isolated neutral He–F diatomic system, most stable electronic state found, plus sign indicates excess positive charge on the F side; scalar-relativistic r2SCAN; net electric dipole at a pair distance of 1.2 Å: -0.76 D; net electric dipole at a pair distance of 1.3 Å: -0.65 D; net electric dipole at a pair distance of 1.4 Å: -0.53 D; net electric dipole at a pair distance of 1.5 Å: -0.42 D; net electric dipole at a pair distance of 1.6 Å: -0.33 D; net electric dipole at a pair distance of 1.8 Å: -0.19 D
gas-phase reaction ZrF4(PH3) → ZrF4 + PH3; a collision-limit estimate on CCSD(T)//PBE0-D3(BJ) (remark: not checked against measurements); upper limit of log10 k∞ (k∞ in s⁻¹) at 200 °C: 12.2; upper limit of log10 k∞ (k∞ in s⁻¹) at 300 °C: 13.0
In-Ga-Zn oxide (amorphous, 10:1:1 metal atomic ratio), O atom (neighbours Ga at 1.83 Å (which has 4 O), In at 2.11 Å (5 O), In at 2.14 Å (6 O)), quenched, defect-free, sample ID 4, 1 eV broadening applied, energy calibrant: measured ZnO peak; r2SCAN with half a core hole (remark: not checked against measurements; a learned potential made the glass); X-ray absorption cross-section σ at O K-edge peak 1 of 3: 1.05 Mb; O K-edge XAS peak cross-section (peak 2 of 3): 0.79 Mb; peak absorption cross section σ_peak at the oxygen K edge (3rd peak out of 3): 0.90 Mb
In-Ga-Zn oxide (amorphous, 3:1:1 metal atomic ratio), O atom (bonded to 1 In and 2 Zn at 1.88 to 2.07 Å), defect-free, melt-quenched sample 2; DFT-r2SCAN (remark: such values missed their lab check; a learned potential made the glass; the sign means little, as η is near 1); electric quadrupole coupling constant C_Q of the O-17 nucleus: -5.15 MHz; electric field gradient asymmetry parameter: 0.93
clean tungsten (110) surface, HfCl4 adsorbed on a full inhibitor layer of 2,2,6,6-tetramethyl-3,5-heptanedione (enol) (bound by Hthd → C11H19O2* + ½ H2; 1.3 per nm²), lateral cell area: 1.48 nm²; optB88-vdW//r2SCAN+rVV10 (remark: not checked against measurements; it binds more strongly between the inhibitors); adsorption energy of the intact molecule, negative when bound: -0.67 eV
AlF adsorbed on Ru(0001), simulation cell of 1.02 nm² in the surface plane; rev-vdW-DF2 (remark: lies above a mixture of thinner and denser layers in rev-vdW-DF2); surface work function at 3.9 adsorbates/nm²: 4.79 eV; mean Bader partial charge summed over each adsorbate, at 3.9 adsorbates per square nanometer: 1.01 e; surface work function at 5.9 adsorbates/nm²: 5.45 eV; mean Bader partial charge summed over each adsorbate, at 5.9 adsorbates per square nanometer: 0.98 e; surface work function at 9.8 adsorbates/nm²: 4.65 eV; mean Bader partial charge summed over each adsorbate, at 9.8 adsorbates per square nanometer: 0.94 e
monoclinic HfO2, Au replacing Hf (Au_Hf), charge +1, atom: Au with 6 O at 1.97 to 2.11 Å, part of the defect; DFT-r2SCAN; Au Bader charge q (ground state): 1.62 e
ordinary oxygen site in the vicinity of the interface of amorphous HfO2 on amorphous InGaZnO4, 5.7 Å into the amorphous HfO2 from interface 1, total charge +1, reaction: O-H → H on another O, sought towards the channel's middle; r2SCAN + harmonic transition-state theory (remark: one path at one site in one model; an end point may not be fully relaxed; only H's modes are counted; no tunnelling; not checked against measurements); factor by which the forward reaction is faster with hydrogen than with deuterium at 125 °C: 3.8; factor by which the forward reaction is faster with hydrogen than with deuterium at 400 °C: 2.3; kH/kD for the reverse reaction at 125 °C: 3.8; kH/kD for the reverse reaction at 400 °C: 2.4
the gas-phase reaction SbH2(NiPr2) → SbH2 + NiPr2; a collision-limit estimate on PBE0-D3(BJ) (remark: not checked against measurements); upper limit of log10 k∞ (k∞ in s⁻¹) at 200 °C: -1.6; upper limit of log10 k∞ (k∞ in s⁻¹) at 300 °C: 2.0; upper limit of log10 k∞ (k∞ in s⁻¹) at 400 °C: 4.4
amorphous SiO2 with 4.1 OH per nm², band of the torsion of OH bonded to Si (one mode per cell) at the reacting site before the step O-H* + SiH3(NiPr2) → O-SiH3* + HNiPr2, 1.5 nm² cell; r2SCAN+rVV10 (remark: not checked against measurements; one small patch, and a learned potential made the glass; less sure, as it couples to atoms that were held); IR intensity per cell with the field normal to the surface: 18 km/mol
gaseous HfCl(OMe)3⁻, doublet, anion of: chlorotrimethoxohafnium; ωB97X-D3(BJ) (remark: the ion is at best metastable); largest angle subtended at Hf by two O atoms: 158 deg
amorphous Si3N4 surface with 4.3 NH2 nm⁻² and 4.3 NH nm⁻², reaction N-H* + SiCl4 → N-SiCl3* + HCl, 1.16 nm² surface unit cell, gas-phase pressure of 10 Pa; transition-state theory on rev-vdW-DF2//r2SCAN+rVV10 (remark: this method missed its lab check on sticking probabilities; its edge-sharing tetrahedra may be unusually reactive; one patch of a glass that a learned potential made; the slab has a lower form); decadic logarithm of the reaction probability per incident molecule at 250 °C: -1.8
the gas-phase reaction GeMe3 → GeMe2 + Me; a collision-limit estimate on CCSD(T)//PBE0-D3(BJ) (remark: not checked against measurements; a structure keeps a stray imaginary mode); upper limit of log10 k∞ (k∞ in s⁻¹) at 200 °C: -4.1; upper limit of log10 k∞ (k∞ in s⁻¹) at 300 °C: -0.3; upper limit of log10 k∞ (k∞ in s⁻¹) at 400 °C: 2.3
Rh (Fm-3m), free-standing 2.29 nm thick (110) film, 17 atomic layers; RPBE on rescaled r2SCAN geometries (remark: functionals differ widely on its moments); density of states at the Fermi level: 1.58 states/(eV atom)
clean TiN(100), surface Ti atom (bonded to 5 N, and to F of the adsorbate; 0.1 Å above the adsorbate-free surface's top heavy atom; one of 2 alike) beside reacted F2 (split into 2 × F (on Ti)), 0.86 nm⁻² coverage; PBEsol ΔSCF on r2SCAN+rVV10 geometries (remark: its lab check passed, but had no case like this; other products may be lower); Ti 2p3/2 BE shift from the substrate signal: 0.78 eV
adsorbate-free Cu(111), C atom (bonded to N and 2 C; C-N 1.37 Å, C-C 1.40 to 1.41 Å) of intact adsorbed benzotriazole, 1.14 nm⁻² coverage; r2SCAN ΔSCF on r2SCAN+rVV10 geometries (remark: not checked against measurements); core-level C 1s binding-energy shift (relative to C bonded to N and 2 C in gaseous benzotriazole, 1.38, 1.40 and 1.41 Å from its heavy neighbours, after adding the adsorbate-free surface's work function): -0.52 eV; initial-state part of the C 1s shift (relative to C bonded to N and 2 C in gaseous benzotriazole, 1.38, 1.40 and 1.41 Å from its heavy neighbours, after adding the adsorbate-free surface's work function): 1.96 eV; final-state (screening) part of the C 1s shift (relative to C bonded to N and 2 C in gaseous benzotriazole, 1.38, 1.40 and 1.41 Å from its heavy neighbours, after adding the adsorbate-free surface's work function): -2.48 eV